DFT results

When polar orthorhombic (Pca21) Hf0.5Zr0.5O2 with Al on 6.25% of the cation sites, Sc on 6.25% of the cation sites and compensating vacancies on 3.12% of the O sites (stress-free, one quasi-random Hf14Zr14Al2Sc2O62 cell, uniform polarization reversal through the tetragonal structure) is calculated with r²SCAN (remark: not checked against measurements; a more distorted form of the stress-free polar phase is lower), the relative energy of the reversed state (initial state = 0, dopants not redistributed) is 42.7 meV per formula unit and the spontaneous polarization Ps (half the switched charge along c) is 41.2 μC cm⁻². When polar orthorhombic (Pca21) ZrO2 with Mn on 9.38% of the cation sites and compensating vacancies on 4.69% of the O sites (stress-free, one quasi-random Zr29Mn3O61 cell, uniform polarization reversal through the tetragonal structure) is calculated with r2SCAN+rVV10 (remark: not checked against measurements; a more distorted form of the stress-free polar phase is lower; an electronic state is unsure; the tetragonal structure is no minimum here, so the path may pass by others), the relative energy of the reversed state (initial state = 0, dopants not redistributed) is 9.8 meV per formula unit and the spontaneous polarization Ps (half the switched charge along c) is 40.4 μC cm⁻². We ran r2SCAN+rVV10 on orthorhombic Pca2_1 Hf0.5Zr0.5O2 with Al and Ge on 12.5% and 6.25% of the cation sites and compensating V_O on 3.12% of the O sites (stress-free cell, one SQS of composition Hf13Zr13Al4Ge2O62, uniform +P to -P reversal, polar ↔ spacer layers) (remark: not checked against measurements; the polar phase is strongly distorted) and found that its relative energy of the reversed state (initial state = 0, dopants not redistributed) is -20.2 meV per formula unit and its spontaneous polarization Ps (half the switched charge along c) is 35.1 μC cm⁻². When Pca2_1 Hf0.5Zr0.5O2:Ge with 6.25% Ge on the cation sublattice and 1.56% uncompensated O vacancies on the O sublattice (stress-free cell, one SQS of composition Hf15Zr15Ge2O63, uniform +P to -P reversal, polar ↔ spacer layers) is calculated with GGA-PBEsol (remark: not checked against measurements), the relative energy of the reversed state (initial state = 0, dopants not redistributed) is 18.6 meV per formula unit and the spontaneous polarization Ps (half the switched charge along c) is 45.9 μC cm⁻². We ran DFT-LDA on polar orthorhombic (Pca21) HfO2 with Zr on 75% of the cation sites, with the dopants filling adjacent cation planes in turn, normal to the polar phase's b axis (stress-free, Zr24Hf8O64 cell, uniform polarization reversal with the polar and spacer layers swapping roles) (remark: not checked against measurements) and found that its relative energy of the reversed state (initial state = 0, dopants not redistributed) is 0.0 meV per formula unit and its spontaneous polarization Ps (half the switched charge along c) is 56.6 μC cm⁻². We ran r²SCAN on HfO2 (polar orthorhombic Pca2₁) doped with Al on 6.25% of the cation sublattice and charge-balanced by vacancies on 1.56% of O sites ((111) thin film, in-plane biaxial strain 0%, one Hf30Al2O63 quasirandom supercell, homogeneous ferroelectric switching along the polar/spacer layer-exchange path) (remark: not checked against measurements) and found that its relative energy of the reversed state (initial state = 0, dopants not redistributed) is 21.3 meV per formula unit and its spontaneous polarization Ps (half the switched charge along c) is 40.5 μC cm⁻². When Y-doped polar orthorhombic (Pca2_1) Hf0.5Zr0.5O2 with Y on 6.25% of cation sites, compensating vacancies on 1.56% and uncompensated vacancies on 1.56% of the O sites (stress-free cell, one SQS of composition Hf15Zr15Y2O62, uniform +P to -P reversal, polar ↔ spacer layers) is calculated with r²SCAN (remark: not checked against measurements; an electronic state is unsure), the relative energy of the reversed state (initial state = 0, dopants not redistributed) is 15.3 meV per formula unit and the spontaneous polarization Ps (half the switched charge along c) is 43.3 μC cm⁻². We ran r2SCAN+rVV10 on polar orthorhombic (Pca2_1) ZrO2, Ge on 6.25% of cation sites, dopants filling adjacent cation planes in turn, planes normal to the polar phase's c axis (σ = 0, Zr30Ge2O64 cell, uniform +P → tetragonal → −P switching) (remark: not checked against measurements) and found that its relative energy of the reversed state (initial state = 0, dopants not redistributed) is 0.0 meV per formula unit and its spontaneous polarization Ps (half the switched charge along c) is 41.7 μC cm⁻². We ran GGA-PBEsol on Hf0.5Zr0.5O2 (polar orthorhombic Pca2₁) doped with Sc on 6.25% of the cation sublattice and charge-balanced by vacancies on 1.56% of O sites ((111) film, -3% biaxial strain, Hf15Zr15Sc2O63 SQS cell, homogeneous polarization switching via the tetragonal phase) (remark: not checked against measurements) and found that its relative energy of the reversed state (initial state = 0, dopants not redistributed) is 1.9 meV per formula unit and its spontaneous polarization Ps (half the switched charge along c) is 54.5 μC cm⁻². We ran r2SCAN+rVV10 on polar orthorhombic (Pca21) HfO2 with Gd on 6.25% of the cation sites and Nb on 6.25% of the cation sites (stress-free, one quasi-random Hf28Gd2Nb2O64 cell, uniform polarization reversal through the tetragonal structure) (remark: not checked against measurements) and found that its relative energy of the reversed state (initial state = 0, dopants not redistributed) is -3.6 meV per formula unit and its spontaneous polarization Ps (half the switched charge along c) is 53.7 μC cm⁻². We ran GGA-PBEsol on polar orthorhombic (Pca21) Hf0.5Zr0.5O2 with Ga on 12.5% of the cation sites and Ta on 12.5% of the cation sites (stress-free, one quasi-random Hf12Zr12Ga4Ta4O64 cell, uniform polarization reversal with the polar and spacer layers swapping roles) (remark: not checked against measurements) and found that its relative energy of the reversed state (initial state = 0, dopants not redistributed) is 11.7 meV per formula unit and its spontaneous polarization Ps (half the switched charge along c) is 44.2 μC cm⁻². When polar orthorhombic (Pca21) ZrO2 with Sc on 6.25% of the cation sites and compensating vacancies on 1.56% of the O sites ((001) film at +3% biaxial strain, one quasi-random Zr30Sc2O63 cell, uniform polarization reversal through the tetragonal structure) is calculated with DFT-LDA (remark: not checked against measurements; the tetragonal structure is no minimum here, so the path may pass by others), the relative energy of the reversed state (initial state = 0, dopants not redistributed) is 4.7 meV per formula unit and the spontaneous polarization Ps (half the switched charge along c) is 43.0 μC cm⁻². When polar orthorhombic (Pca21) HfO2 with Lu on 6.25% of the cation sites and Nb on 6.25% of the cation sites (stress-free, one quasi-random Hf28Lu2Nb2O64 cell, uniform polarization reversal with the polar and spacer layers swapping roles) is calculated with GGA-PBEsol (remark: not checked against measurements), the relative energy of the reversed state (initial state = 0, dopants not redistributed) is -0.9 meV per formula unit and the spontaneous polarization Ps (half the switched charge along c) is 54.5 μC cm⁻². We ran GGA-PBEsol on Al-doped polar orthorhombic (Pca2_1) Hf0.5Zr0.5O2 with Al on 6.25% of cation sites, compensating vacancies on 1.56% and uncompensated vacancies on 3.12% of the O sites (stress-free cell, one SQS of composition Hf15Zr15Al2O61, uniform +P to -P reversal, polar ↔ spacer layers) (remark: not checked against measurements; an electronic state is unsure) and found that its relative energy of the reversed state (initial state = 0, dopants not redistributed) is 47.8 meV per formula unit and its spontaneous polarization Ps (half the switched charge along c) is 46.9 μC cm⁻². We ran r2SCAN+rVV10 on ZrO2 (polar orthorhombic Pca2₁) doped with Co on 6.25% of the cation sublattice and charge-balanced by vacancies on 3.12% of O sites (σ = 0, Zr30Co2O62 SQS (one configuration), homogeneous P reversal through P4_2/nmc) (remark: not checked against measurements) and found that its relative energy of the reversed state (initial state = 0, dopants not redistributed) is 15.0 meV per formula unit and its spontaneous polarization Ps (half the switched charge along c) is 44.8 μC cm⁻². When polar orthorhombic (Pca21) Hf0.5Zr0.5O2 with Nb on 12.5% of the cation sites and N on 6.25% of the anion sites (stress-free, one quasi-random Hf14Zr14Nb4O60N4 cell, uniform polarization reversal with the polar and spacer layers swapping roles) is calculated with r2SCAN+rVV10 (remark: not checked against measurements), the relative energy of the reversed state (initial state = 0, dopants not redistributed) is 29.6 meV per formula unit and the spontaneous polarization Ps (half the switched charge along c) is 56.5 μC cm⁻². We ran DFT-LDA on HfO2 (polar orthorhombic Pca2₁) doped with Sb on 18.8% of the cation sublattice and charge-balanced by vacancies on 4.69% of O sites (stress-free cell, one SQS of composition Hf26Sb6O61, uniform +P to -P reversal, polar ↔ spacer layers) (remark: not checked against measurements) and found that its relative energy of the reversed state (initial state = 0, dopants not redistributed) is 41.8 meV per formula unit and its spontaneous polarization Ps (half the switched charge along c) is 37.4 μC cm⁻². We ran r²SCAN on HfO2 (polar orthorhombic Pca2₁) doped with Fe on 6.25% of the cation sublattice and charge-balanced by vacancies on 1.56% of O sites (stress-free cell, one SQS of composition Hf30Fe2O63, uniform +P to -P reversal, polar ↔ spacer layers) (remark: not checked against measurements) and found that its relative energy of the reversed state (initial state = 0, dopants not redistributed) is 12.4 meV per formula unit and its spontaneous polarization Ps (half the switched charge along c) is 47.6 μC cm⁻². When Al/F co-substituted polar orthorhombic Hf0.5Zr0.5O2, Al at 3.12% of the cation sublattice and F at 1.56% of the anion sublattice (stress-free cell, one SQS of composition Zr16Hf15AlO63F, uniform +P to -P reversal, polar ↔ spacer layers) is calculated with r2SCAN+rVV10 (remark: not checked against measurements), the relative energy of the reversed state (initial state = 0, dopants not redistributed) is 15.3 meV per formula unit and the spontaneous polarization Ps (half the switched charge along c) is 49.6 μC cm⁻². When polar orthorhombic (Pca21) ZrO2 with Sc on 3.12% of the cation sites and Nb on 3.12% of the cation sites (stress-free, one quasi-random Zr30ScNbO64 cell, uniform polarization reversal with the polar and spacer layers swapping roles) is calculated with r2SCAN+rVV10 (remark: not checked against measurements), the relative energy of the reversed state (initial state = 0, dopants not redistributed) is -0.3 meV per formula unit and the spontaneous polarization Ps (half the switched charge along c) is 53.6 μC cm⁻². We ran GGA-PBEsol on polar o-phase HfO2 with Zr replacing 25% of the cations plane by plane, in adjacent cation planes normal to its a axis (polar–spacer layer exchange pathway, uniform ferroelectric switching in a Hf24Zr8O64 supercell at zero stress) (remark: not checked against measurements) and found that its relative energy of the reversed state (initial state = 0, dopants not redistributed) is 0.0 meV per formula unit and its spontaneous polarization Ps (half the switched charge along c) is 54.5 μC cm⁻². We ran DFT-LDA on Ti-substituted Pca2₁ ZrO2, 25% of cation sites (stress-free cell, one SQS of composition Zr24Ti8O64, uniform +P to -P reversal, polar ↔ spacer layers) (remark: not checked against measurements) and found that its relative energy of the reversed state (initial state = 0, dopants not redistributed) is -2.3 meV per formula unit and its spontaneous polarization Ps (half the switched charge along c) is 57.0 μC cm⁻². We ran r²SCAN on Hf0.5Zr0.5O2 (polar orthorhombic Pca2₁) doped with Al on 6.25% of the cation sublattice and charge-balanced by vacancies on 1.56% of O sites ((001) thin film, in-plane biaxial strain 0%, one Hf15Zr15Al2O63 quasirandom supercell, homogeneous ferroelectric switching along the polar/spacer layer-exchange path) (remark: not checked against measurements) and found that its relative energy of the reversed state (initial state = 0, dopants not redistributed) is 19.8 meV per formula unit and its spontaneous polarization Ps (half the switched charge along c) is 39.7 μC cm⁻². When Ti-substituted Pca2₁ Hf0.5Zr0.5O2, 12.5% of cation sites (stress-free cell, one SQS of composition Hf14Zr14Ti4O64, uniform +P to -P reversal, polar ↔ spacer layers) is calculated with r2SCAN+rVV10 (remark: not checked against measurements), the relative energy of the reversed state (initial state = 0, dopants not redistributed) is 0.1 meV per formula unit and the spontaneous polarization Ps (half the switched charge along c) is 52.4 μC cm⁻². We ran GGA-PBEsol on orthorhombic Pca2_1 Hf0.5Zr0.5O2 with Y and Sc on 3.12% and 3.12% of the cation sites and compensating V_O on 1.56% of the O sites (stress-free cell, one SQS of composition Hf15Zr15YScO63, uniform +P to -P reversal, polar ↔ spacer layers) (remark: not checked against measurements) and found that its relative energy of the reversed state (initial state = 0, dopants not redistributed) is 18.0 meV per formula unit and its spontaneous polarization Ps (half the switched charge along c) is 49.8 μC cm⁻². We ran r²SCAN on polar orthorhombic (Pca21) HfO2 with Ce on 12.5% of the cation sites, with the dopants filling adjacent cation planes in turn, normal to the polar phase's c axis (stress-free, Hf28Ce4O64 cell, uniform polarization reversal with the polar and spacer layers swapping roles) (remark: not checked against measurements) and found that its relative energy of the reversed state (initial state = 0, dopants not redistributed) is 0.0 meV per formula unit and its spontaneous polarization Ps (half the switched charge along c) is 46.5 μC cm⁻². We ran r2SCAN+rVV10 on polar orthorhombic (Pca21) Hf0.5Zr0.5O2 with Gd on 6.25% of the cation sites and Ta on 6.25% of the cation sites (stress-free, one quasi-random Hf14Zr14Gd2Ta2O64 cell, uniform polarization reversal with the polar and spacer layers swapping roles) (remark: not checked against measurements) and found that its relative energy of the reversed state (initial state = 0, dopants not redistributed) is -2.9 meV per formula unit and its spontaneous polarization Ps (half the switched charge along c) is 53.4 μC cm⁻². We ran GGA-PBEsol on polar orthorhombic (Pca21) Hf0.5Zr0.5O2 with Gd on 3.12% of the cation sites and F on 1.56% of the anion sites (stress-free, one quasi-random Zr16Hf15GdO63F cell, uniform polarization reversal with the polar and spacer layers swapping roles) (remark: not checked against measurements) and found that its relative energy of the reversed state (initial state = 0, dopants not redistributed) is 15.6 meV per formula unit and its spontaneous polarization Ps (half the switched charge along c) is 52.8 μC cm⁻². We ran r²SCAN on O-deficient orthorhombic Pca2_1 Hf0.75Zr0.25O2 with uncompensated vacancies on 4.69% of the O sites (stress-free cell, one SQS of composition Hf24Zr8O61, uniform +P to -P reversal, polar ↔ spacer layers) (remark: not checked against measurements; an electronic state is unsure) and found that its relative energy of the reversed state (initial state = 0, dopants not redistributed) is 10.4 meV per formula unit and its spontaneous polarization Ps (half the switched charge along c) is 52.7 μC cm⁻². When Ce-substituted Pca2₁ Hf0.5Zr0.5O2, 6.25% of cation sites ((001) thin film, in-plane biaxial strain +2%, one Hf15Zr15Ce2O64 quasirandom supercell, homogeneous ferroelectric switching along the polar/spacer layer-exchange path) is calculated with r2SCAN+rVV10 (remark: not checked against measurements), the relative energy of the reversed state (initial state = 0, dopants not redistributed) is -0.2 meV per formula unit and the spontaneous polarization Ps (half the switched charge along c) is 43.7 μC cm⁻². We ran DFT-LDA on wurtzite AlN with B on 25% of the cation sites, with the dopants filling whole columns along c (stress-free, Al36B12N48 cell, uniform polarization reversal through the layered hexagonal structure) (remark: not checked against measurements) and found that its relative energy of the reversed state (initial state = 0, dopants not redistributed) is 0.0 meV per formula unit. We ran r²SCAN on HfO2 (polar orthorhombic Pca2₁) doped with Ba on 3.12% of the cation sublattice and charge-balanced by vacancies on 1.56% of O sites ((111) thin film, in-plane biaxial strain -1%, one Hf31BaO63 quasirandom supercell, homogeneous ferroelectric switching along the polar/spacer layer-exchange path) (remark: not checked against measurements) and found that its relative energy of the reversed state (initial state = 0, dopants not redistributed) is 34.5 meV per formula unit and its spontaneous polarization Ps (half the switched charge along c) is 49.1 μC cm⁻².